Calculated properties

When the aqueous cleavage of the Si-N bond of Si(NH2)(OH)2-NHSiH3 (a cluster model of silicon nitride) by water (helped by H3PO4) (3 further explicit waters, etchant at 1 mol/L, associative path) is calculated with r2SCAN-D4/SMD//B3LYP-D4 (remark: this method missed its lab check; the change with temperature is unreliable; another of the molecules may react from a side branch more easily; ωB97M-V's Si-N barriers are far below those from measured etch rates), the log10(k_Eyring/s⁻¹) per bond at 80 °C with 1 mol/L etchant is 7.9 and the log10(k_Eyring/s⁻¹) per bond at 160 °C with 1 mol/L etchant is 8.5. When the aqueous oxidation of the Si-H bond of Si-H on the dimer of a nine-atom cage cut from Si(100) and capped with H (a cluster model of silicon) by H2SO5 (concerted oxidation pathway, 3 extra explicit waters, 1 mol L⁻¹ pre-associated etchant) is calculated with LC-ωPBE-D3(BJ)/SMD//B3LYP-D4 (remark: this method missed its lab check; the change with temperature is unreliable; B3LYP-D4 and ωB97M-V disagree, so the saddle may be misplaced), the log10 of the pseudo-first-order Eyring rate constant per bond in s⁻¹ at 80 °C and 1 mol/L preassociated etchant is -11.0 and the log10 of the pseudo-first-order Eyring rate constant per bond in s⁻¹ at 130 °C and 1 mol/L preassociated etchant is -9.1. When aqueous-phase Ge–O bond cleavage by H2O in the Ge(OH)₃-OSiH₃ model cluster for the oxide of SiGe (associative route in pure H₂O, 4 explicit waters in addition to the reactants) is calculated with LC-ωPBE-D3(BJ)/SMD//B3LYP-D4 (remark: this method missed its lab check; the change with temperature is unreliable), the log10 of the per-bond transition state theory rate in s⁻¹ at 80 °C in pure H2O is 2.6 and the log10 of the per-bond transition state theory rate in s⁻¹ at 160 °C in pure H2O is 2.3. When the acetic acid attack in water that cleaves the Ga–As bond of a Ga(OH)₂(H₂O)-AsH₂ cluster used to model GaAs (extra explicit waters: 3, etchant: 1 M, path: new group binds to the metal first) is calculated with LC-ωPBE-D3(BJ)/SMD//B3LYP-D4 (remark: this method missed its lab check; the change with temperature is unreliable; the metal has fewer neighbors than in many solids, so may react far more easily than its film; the metal may hold too few waters; ωB97M-V's barriers on metals are below measured ones), the log10(k_Eyring/s⁻¹) per bond at 80 °C with 1 mol/L etchant is 3.8. When Si nitride Si-N scission by H₃PO₄ (SiF₃-NHSiH₃ cluster, aqueous phase) (associative attack at 1 molar etchant, with 4 more water molecules included explicitly) is calculated with LC-ωPBE-D3(BJ)/SMD//B3LYP-D4 (remark: this method missed its lab check; the change with temperature is unreliable; another path, with a much lower barrier, may be taken instead; ωB97M-V's Si-N barriers are far below those from measured etch rates), the log10(k_Eyring/s⁻¹) per bond at 80 °C with 1 mol/L etchant is 5.5 and the log10(k_Eyring/s⁻¹) per bond at 160 °C with 1 mol/L etchant is 7.1. We ran LC-ωPBE-D3(BJ)/SMD//B3LYP-D4 on the aqueous cleavage of the Ge-O bond of Ge(OGeH3)(OH)2-OGeH3 (a cluster model of GeO2) by OH⁻ (3 further explicit waters, etchant at 1 mol/L, associative path) (remark: this method missed its lab check; the change with temperature is unreliable) and found that its log10(k_Eyring/s⁻¹) per bond at 80 °C with 1 mol/L etchant is 5.5. When the aqueous cleavage of the In-O bond of In(OH)2(H2O)-OIn(OH)2(H2O) (a cluster model of In2O3) by OH⁻ (3 further explicit waters, etchant at 1 mol/L, hydrolysis) is calculated with PBE0-D3(BJ)/SMD//B3LYP-D4 (remark: this method missed its lab check; the change with temperature is unreliable; the metal has fewer neighbors than in many solids, so may react far more easily than its film; the metal may hold too few waters; ωB97M-V's barriers on metals are below measured ones; forms with a further bridge, which can be much lower, were left out), the log10(k_Eyring/s⁻¹) per bond at 80 °C with 1 mol/L etchant is 10.0. When the aqueous cleavage of the Si-Ge bond of Si(OH)-Ge at a corner of a ten-atom cage cut from silicon and capped with H, as on a (111) face, with Si elsewhere (a cluster model of SiGe) by HF (associative attack at 1 molar etchant, with 3 more water molecules included explicitly) is calculated with r2SCAN-D4/SMD//B3LYP-D4 (remark: this method missed its lab check; the change with temperature is unreliable; rough, as its top isn't a saddle; ωB97M-V's barriers for Ge and SiGe are far above those from measured etch rates), the log10(k_Eyring/s⁻¹) per bond at 80 °C with 1 mol/L etchant is 2.1. When aqueous-phase oxidation of the Ge-Ge bond of Ge(OH)₃-GeH₃ (Ge cluster model) by H₂O₂ + HF (nonconcerted oxidation, 3 additional explicit H₂O, 1 M preformed etchant complex) is calculated with PBE0-D3(BJ)/SMD//B3LYP-D4 (remark: this method missed its lab check; the change with temperature is unreliable; B3LYP-D4 and ωB97M-V disagree, so the saddle may be misplaced; ωB97M-V's barriers for Ge and SiGe are far above those from measured etch rates), the log10 of the pseudo-first-order Eyring rate constant per bond in s⁻¹ at 80 °C and 1 mol/L preassociated etchant is -6.8. We ran PBE0-D3(BJ)/SMD//B3LYP-D4 on the aqueous cleavage of the Ge-O bond of GeH2(SiH3)-OH (a cluster model of SiGe) by HF (3 further explicit waters, etchant at 1 mol/L, associative path) (remark: this method missed its lab check; the change with temperature is unreliable) and found that its log10(k_Eyring/s⁻¹) per bond at 80 °C with 1 mol/L etchant is 2.7. When Si–H hydrolysis of SiH₃-H (aqueous, NH₃-assisted) (associative attack at 1 molar etchant, with 3 more water molecules included explicitly) is calculated with r2SCAN-D4/SMD//B3LYP-D4 (remark: this method missed its lab check; the change with temperature is unreliable; rough, as its top isn't a saddle), the log10(k_Eyring/s⁻¹) per bond at 80 °C with 1 mol/L etchant is -0.7. When the aqueous cleavage of the Ge-Sn bond of GeH2(OH)-SnH3 (a cluster model of GeSn) by F⁻ (3 further explicit waters, etchant at 1 mol/L, direct path with no adduct) is calculated with r2SCAN-D4/SMD//B3LYP-D4 (remark: this method missed its lab check), the log10(k_Eyring/s⁻¹) per bond at 25 °C with 1 mol/L etchant is -5.5. When the aqueous-phase scission of the Si-O linkage by H₂PO₄⁻ in the Si(CH₃)₂(OH)-OSiH₃ cluster representing an organosilicate low-κ dielectric (associative attack at 1 molar etchant, with 3 more water molecules included explicitly) is calculated with LC-ωPBE-D3(BJ)/SMD//B3LYP-D4 (remark: this method missed its lab check; the change with temperature is unreliable), the log10(k_Eyring/s⁻¹) per bond at 80 °C with 1 mol/L etchant is -3.2 and the log10(k_Eyring/s⁻¹) per bond at 160 °C with 1 mol/L etchant is -2.1. When the aqueous oxidation of the Si-B bond of Si(OH)3-BH3⁻ (a cluster model of boron-doped silicon) by HO2⁻ (3 further explicit waters, etchant at 1 mol/L, one-step oxidation) is calculated with PBE0-D3(BJ)/SMD//B3LYP-D4 (remark: this method missed its lab check; the change with temperature is unreliable; continuum solvation is poor at so high a charge), the log10(k_Eyring/s⁻¹) per bond at 80 °C with 1 mol/L etchant is 0.1. When the aqueous cleavage of the Y-O bond of Y(OH)2(H2O)-OY(OH)2(H2O) (a cluster model of Y2O3) by HF (3 further explicit waters, etchant at 1 mol/L, a path on which the metal first binds the new group) is calculated with ωB97M-V/SMD//B3LYP-D4 (remark: this method missed its lab check; the metal has fewer neighbors than in many solids, so may react far more easily than its film; the metal may hold too few waters; ωB97M-V's barriers on metals are below measured ones; forms with a further bridge, which can be much lower, were left out), the log10(k_Eyring/s⁻¹) per bond at 25 °C with 1 mol/L etchant is 5.1. We ran r2SCAN-D4/SMD//B3LYP-D4 on ClO⁻-mediated Ge–Ge bond oxidation of the Ge model cluster Ge(GeH₃)₂(OH)–GeH₃ in water (single-step oxidation in 1 M etchant, 3 extra water molecules treated explicitly) (remark: this method missed its lab check; the change with temperature is unreliable; only the oxidant's O transfer was searched, and its Cl transfer may be much faster; ωB97M-V's barriers for Ge and SiGe are far above those from measured etch rates) and found that its log10(k_Eyring/s⁻¹) per bond at 80 °C with 1 mol/L etchant is 2.2. We ran LC-ωPBE-D3(BJ)/SMD//B3LYP-D4 on the aqueous Ga(OH)F(H₂O)-OGa(OH)₂(H₂O) + H₃PO₄ reaction (Ga–O cleavage, Ga₂O₃ cluster model) (extra explicit waters: 3, etchant: 1 M, path: new group binds to the metal first) (remark: this method missed its lab check; the change with temperature is unreliable; the metal has fewer neighbors than in many solids, so may react far more easily than its film; the metal may hold too few waters; ωB97M-V's barriers on metals are below measured ones; forms with a further bridge, which can be much lower, were left out) and found that its log10(k_Eyring/s⁻¹) per bond at 80 °C with 1 mol/L etchant is 4.9 and its log10(k_Eyring/s⁻¹) per bond at 160 °C with 1 mol/L etchant is 6.3. When the aqueous cleavage of the Ge-Ge bond of Ge(GeH3)(OH)2-GeH3 (a cluster model of germanium) by HF2⁻ (6 further explicit waters, etchant at 1 mol/L, associative path) is calculated with ωB97M-V/C-PCM//B3LYP-D4 (remark: this method missed its lab check; the change with temperature is unreliable; ωB97M-V's barriers for Ge and SiGe are far above those from measured etch rates), the log10(k_Eyring/s⁻¹) per bond at 80 °C with 1 mol/L etchant is -6.7. We ran ωB97M-V/SMD//B3LYP-D4 on the aqueous cleavage of the Zr-O bond of Zr(OH)3-OZr(OH)3 (a cluster model of ZrO2) by acid hydrolysis with H3O⁺ (3 further explicit waters, etchant at 1 mol/L, hydrolysis) (remark: this method missed its lab check; the change with temperature is unreliable; the metal has fewer neighbors than in many solids, so may react far more easily than its film; the metal may hold too few waters; ωB97M-V's barriers on metals are below measured ones; forms with a further bridge, which can be much lower, were left out) and found that its log10(k_Eyring/s⁻¹) per bond at 80 °C with 1 mol/L etchant is 4.8 and its log10(k_Eyring/s⁻¹) per bond at 160 °C with 1 mol/L etchant is 6.1. We ran ωB97M-V/C-PCM//B3LYP-D4 on the aqueous cleavage of the Zn-O bond of Zn(OH)(H2O)2-OZn(OH)(H2O)2 (a cluster model of an oxide of In, Ga, Zn or Sn, such as IGZO or ITO) by HO2⁻ (keeping its O-O bond) (3 further explicit waters, etchant at 1 mol/L, a path on which the metal first binds the new group) (remark: this method missed its lab check; the change with temperature is unreliable; the metal has fewer neighbors than in many solids, so may react far more easily than its film; the metal may hold too few waters; ωB97M-V's barriers on metals are below measured ones; forms with a further bridge, which can be much lower, were left out) and found that its log10(k_Eyring/s⁻¹) per bond at 80 °C with 1 mol/L etchant is 7.2. When OH⁻-mediated Si–N bond breaking in the SiF₃-N(SiH₃)₂ cluster model of silicon nitride in water (1 further explicit water, etchant at 1 mol/L, associative path) is calculated with DLPNO-CCSD(T)/CBS//B3LYP-D4 plus ωB97M-V/SMD solvation (remark: this method missed its lab check; the change with temperature is unreliable; with so few waters the barrier may be far off; ωB97M-V's Si-N barriers are far below those from measured etch rates), the log10(k_Eyring/s⁻¹) per bond at 80 °C with 1 mol/L etchant is -1.7. When cleavage of Si-O in Si(CF₃)(OH)₂-OSiH₃ by HF in water, Si(CF₃)(OH)₂-OSiH₃ being a cluster model of either a low-k film or a silane monolayer (associative attack at 1 molar etchant, with 3 more water molecules included explicitly) is calculated with ωB97M-V/C-PCM//B3LYP-D4 (remark: this method missed its lab check; the change with temperature is unreliable), the log10(k_Eyring/s⁻¹) per bond at 80 °C with 1 mol/L etchant is 5.6. When the Ge-Si bond-breaking step in wet etching of SiGe (modeled by the Ge(SiH₃)(OH)₂-SiH₃ cluster) by liquid water (1 further explicit water, in pure water, direct path with no adduct) is calculated with ωB97M-V/C-PCM//B3LYP-D4 (remark: this method missed its lab check; the change with temperature is unreliable; ωB97M-V's barriers for Ge and SiGe are far above those from measured etch rates), the log10 of the per-bond transition state theory rate in s⁻¹ at 80 °C in pure H2O is -13.0 and the log10 of the per-bond transition state theory rate in s⁻¹ at 160 °C in pure H2O is -9.4. When the aqueous cleavage of the Si-H bond of Si-H on the dimer of a nine-atom cage cut from Si(100) and capped with H (a cluster model of silicon) by HF with H3O⁺ (1 M pre-complexed etchant, +3 explicit H2O, direct reaction, no adduct formed) is calculated with r2SCAN-D4/SMD//B3LYP-D4 (remark: this method missed its lab check; the change with temperature is unreliable), the log10 of the pseudo-first-order Eyring rate constant per bond in s⁻¹ at 80 °C and 1 mol/L preassociated etchant is -7.0.